Q: What does r2SCAN+D3(BJ)+SOC give for La₄AgAu₃Si₄ (Imm2, No. 44) (remark: doubtful: it includes the strain energy of another functional's geometry)?
A: The mixing enthalpy with respect to P63/mmc LaAuSi and P63/mmc LaAgSi is 3.668 meV/atom.